r²SCAN ΔSCF on r²SCAN+rVV10 geometries predicts that a surface Al atom (bonded to 6 O; 2.8 Å below the surface's top heavy atom) of am-Al₂O₃ with a surface OH concentration of 7.2 per nm² (remark: one small patch, and a learned potential made the glass; the surface is metastable, as it has a lower form; its calibration, in a metal, may not carry over) has a core-level Al 2p3/2 binding energy (from the vacuum level, calibrated to one measured line) of 79.67 eV.